Computed values

* initially bare Cu(111), then modified (added Cl: 6.1 per nm²), recoil ejection of Cl from the surface, kick along the outward normal to the Cl atom, which has 3 Cl-Cu bonds to the surface and is outermost, 0.66 nm² cell at 0 K: r2SCAN molecular dynamics (remark: not checked against measurements) outward E_kin of Cl after escape (estimate for 3.812 eV recoil) 0.16 eV, outward E_kin of Cl after escape (estimate for 5.173 eV recoil) 1.56 eV